| Compound | Symmetry | System | experiment | Theory | Result |
|---|---|---|---|---|---|
| CaMn2O4 | I41/a | - | CaMn2O4 (marokite, Pbcm): density = 4.63 g/cm³ (single crystal, X-ray density) | r²SCAN+U+rVV10 | crystal density 4.43 g/cm^3; formation energy ΔEcp relative to the most competing phases 71 meV per atom |
| cubic Fe₂SiW | #225 | - | - | r2SCAN | formation energy per atom -0.02 eV per atom |
| GdY3S6 | R3 | - | - | PBE | formation energy per atom -2.09 eV per atom |
| Sr2SnO4 | P42/ncm | - | - | r2SCAN | electronic part of the relative permittivity at the r²SCAN level 3.64 |
| hexagonal AuBaFTe | #187 | - | - | r²SCAN+rVV10 | formation energy per atom -2.04 eV per atom |
| rhombohedral AmO₁₂Sc₆ | #148 | - | - | r2SCAN | cell volume per atom 11.8 A^3/atom |
| Na2ZnCo2O5 | C2/m | compare: mixture | - | PBEsol against the same mixture | PBEsol decomposition energy ΔE_decomp (compound minus competing-phase mixture) 37 meV per atom |
| orthorhombic BaCrRb₂Se₄ | #42 | - | - | r2SCAN | formation energy per atom -1.31 eV per atom |
| HgSe | I4 | - | - | r2SCAN | net spin moment 0.00 Bohr magnetons per atom |
| cubic Ba₃WO₆ (tribarium tungstate) | #225 | - | - | HSE06 | formation energy per atom -2.63 eV per atom |
| rhombohedral CdN₆Re₃Sc | #146 | - | - | PBE | formation energy per atom -0.15 eV per atom |
| MgMnVTe3 | Pmmn | - | - | r2SCAN | site magnetic moment (max.) 4.40 μB; saturation magnetization 0.00 T; energy of the lowest non-ferromagnetic order relative to the ferromagnetic state -111 meV per magnetic atom |